rev-vdW-DF2 gives the band of the Si-O stretch of O bonded to Hf and Si (mixed with the motion of the slab's own bonds; one mode per cell) at the reacting site after the step O-H* + Hf(MeCp)2Me(OMe) → O-Hf(MeCp)2(OMe)* + CH4 on α-cristobalite SiO$_2$(101) surface with 4.9 single silanol groups per nm² (cell covering 1.6 square nanometres) (remark: the product may have lower forms) a mean bond length ⟨r⟩ of the stretching bonds of 1.610 Å.
r²SCAN+rVV10 gives the band of the Si-H stretch of SiH3 bonded to Ge (2 modes per cell) at the reacting site after the step SiH4(g) → SiH3* + H* (at two bonded surface atoms (bare Ge and bare Ge)) on otherwise H-covered Si(110) (1.3 nm² cell) (remark: the product may have lower forms) a mean bond length ⟨r⟩ of the stretching bonds of 1.486 Å and an axial component of the bond's Cartesian interatomic force constant of 16.6 eV/Å².